Computed values

compound & system & functional & remark & absolute IR intensity A per cell (E-field perpendicular to the surface) [km/mol] \\
\hline
adsorbate-free Mo(110) & band of the in-plane vibration of H bonded to three Mo (mixed with the up-and-down vibration of H bonded to three Mo; the lower in wavenumber of 2 such; one mode per cell) at the reacting site after the step AlHMe2 → AlMe2* + H*, 1.1 nm² cell & PBEsol & not checked against measurements; the product may have lower forms & 0.0 \\